First-principles data

AM05 predicts that CoAgSi2 (Pmn21) (remark: doubtful: it includes the strain energy of another functional's geometry) has a ΔH_f of -0.1 eV per atom.
GGA-PBE predicts that Cd2P2O7 (C2/m) has a directionally averaged hole effective mass (harmonic mean) of 1.627 m0, a Hill shear modulus of 38.06 GPa, an E_VRH of 101.7 GPa, an isotropic Poisson ratio (VRH) of 0.336 and a longitudinal sound velocity v_l (polycrystalline) of 5.763 km s⁻¹.
rigid-ion Morse (force field) predicts that ordered Ge0.5Si0.5O2 (Cmmm) (+2% [100] uniaxial strain) has an E_strain of 3.621 meV atom⁻¹ and a uniaxial stress σ (positive in tension) of 6.364 GPa.
SCAN predicts that ordered AlP0.25As0.375Sb0.375 (P3m1) has a calculated min. direct gap of 0.516 eV.